Formula; System; Method; Remark; Hf 4f7/2 binding energy (referenced to the vacuum level of the adsorbate-free surface, calibrated to one measured line) [eV]
HfO₂(1̄11) (monoclinic, hydroxylated, 2.3 terminal OH nm⁻² + 2.3 bridging OH nm⁻²); "surface Hf atom (bonded to 6 O, and to N of the adsorbate; 1.8 Å below the adsorbate-free surface's top heavy atom; one of 2 alike) beside the adsorbed product of the step O-Hf(C5H5)(NMe2)2* + O → O-Hf(C5H5)(NMe2)(NMeCH2)* + OH (earlier: HfCp(NMe2)3 binds at O-H and loses NMe2 as HNMe2), at a coverage of 0.76/nm²"; r2SCAN ΔSCF on r2SCAN+rVV10 geometries; "its lab check passed, but had no case like this; its calibration, in a metal, may not carry over; the product may have lower forms; less sure for a transition metal in a compound"; 21.27